Calculated properties

Q: What does PBEsol + non-self-consistent spin-orbit coupling on rescaled r2SCAN geometries give for a free-standing 0.69 nm thick (100) film of NbAs [I4$_{1}$md, no. 109] (4 atomic layers thick, top surface covered by an ordered oxygen overlayer at 2.4 atoms nm⁻², T = 300 K, current ∥ [010]) (remark: not checked against measurements; a slightly lower magnetic state may exist; for the clean film: a slightly lower magnetic state may exist)?
A: The ballistic conductance relative to the clean film along the same crystal direction is 0.680.